Simulation summary

## a-Si3N4 with 4.3 NH2/nm² and 4.3 NH/nm², reaction Ru(tmm)(CO)3 → Ru(tmm)(CO)2* + CO (Ru(tmm)(CO)3 = tricarbonyl(trimethylenemethane)ruthenium) at a full inhibitor layer of trichloro(propyl)silane (bound by Si(nPr)Cl3 + H* → SiC3H7Cl2* + HCl; 2.6 per nm²), slab cell with a surface area of 1.16 nm²
optB88-vdW//r²SCAN+rVV10 results
remark: not checked against measurements; a higher saddle may lie on the way; from a constrained structure, not a true saddle; its edge-sharing tetrahedra may be unusually reactive; one patch of a glass that a learned potential made; the slab has a lower form
ΔE‡ relative to the separated reactants: 1.62 eV
activation barrier from the adsorbed state: 2.45 eV
change in transition-state energy due to the inhibitor (inhibited − uninhibited, most favorable site on each): 0.92 eV